Calculated properties

Calculations on Ir₂La₃Si₄ in C2/m with DFT (r2SCAN) yield a partial DOS of La 5d states at E_F per eV and La atom of 0.50, a partial DOS of La 4f states at E_F per eV and La atom of 0.076, a partial DOS of Ir 5d states at E_F per eV and Ir atom of 0.25 and a partial DOS of Si 3p states at E_F per eV and Si atom of 0.15.
Calculations on ZnPt₅Mg₂B₂ in P4/mbm with DFT (r2SCAN) yield a partial DOS of Pt 5d states at E_F per eV and Pt atom of 0.27, a partial DOS of Zn 3d states at E_F per eV and Zn atom of 0.010 and a partial DOS of B 2p states at E_F per eV and B atom of 0.20.
Calculations on Au₃PdTi₈ in P4/mmm with DFT (r2SCAN) yield a partial DOS of Ti 3d states at E_F per eV and Ti atom of 0.55, a partial DOS of Pd 4d states at E_F per eV and Pd atom of 0.30 and a partial DOS of Au 5d states at E_F per eV and Au atom of 0.085.
With DFT (r2SCAN), we obtain for AuZr₂B₂ in Cmmm a partial DOS of Zr 4d states at E_F per eV and Zr atom of 0.79, a partial DOS of Au 5d states at E_F per eV and Au atom of 0.15 and a partial DOS of B 2p states at E_F per eV and B atom of 0.15.
Calculations on HfTiP2 in P-3m1 with DFT (r2SCAN) yield a partial DOS of Hf 5d states at E_F per eV and Hf atom of 0.42, a partial DOS of Ti 3d states at E_F per eV and Ti atom of 0.69 and a partial DOS of P 3p states at E_F per eV and P atom of 0.048.
With DFT (r2SCAN), we obtain for Fe14CoGe in Cmmm a partial DOS of Fe 3d states at E_F per eV and Fe atom of 0.44, a partial DOS of Co 3d states at E_F per eV and Co atom of 0.24, a partial DOS of Ge 4s states at E_F per eV and Ge atom of 0.041 and a partial DOS of Ge 4p states at E_F per eV and Ge atom of 0.26.
Calculations on AuNi₃YB in P6/mmm with DFT (r2SCAN) yield a partial DOS of Y 4d states at E_F per eV and Y atom of 0.51, a partial DOS of Ni 3d states at E_F per eV and Ni atom of 0.41, a partial DOS of Au 5d states at E_F per eV and Au atom of 0.084 and a partial DOS of B 2p states at E_F per eV and B atom of 0.33.
With DFT (r2SCAN), we obtain for Pt₅Fe₃ in Ibam a partial DOS of Fe 3d states at E_F per eV and Fe atom of 0.68 and a partial DOS of Pt 5d states at E_F per eV and Pt atom of 0.28.
Calculations on Au₂Ti₄CN in P3̄m1 with DFT (r2SCAN) yield a partial DOS of Ti 3d states at E_F per eV and Ti atom of 0.82, a partial DOS of Au 5d states at E_F per eV and Au atom of 0.089, a partial DOS of C 2p states at E_F per eV and C atom of 0.077 and a partial DOS of N 2p states at E_F per eV and N atom of 0.048.
With DFT (r2SCAN), we obtain for Al₃Ir in P4₂/mnm a partial DOS of Ir 5d states at E_F per eV and Ir atom of 0.070 and a partial DOS of Al 3p states at E_F per eV and Al atom of 0.044.
With DFT (r2SCAN), we obtain for AlTi₂C in R3m a partial DOS of Ti 3d states at E_F per eV and Ti atom of 0.51, a partial DOS of Al 3p states at E_F per eV and Al atom of 0.12 and a partial DOS of C 2p states at E_F per eV and C atom of 0.024.
With DFT (r2SCAN), we obtain for MoW₇ in Im3̄m a partial DOS of W 5d states at E_F per eV and W atom of 0.32 and a partial DOS of Mo 4d states at E_F per eV and Mo atom of 0.41.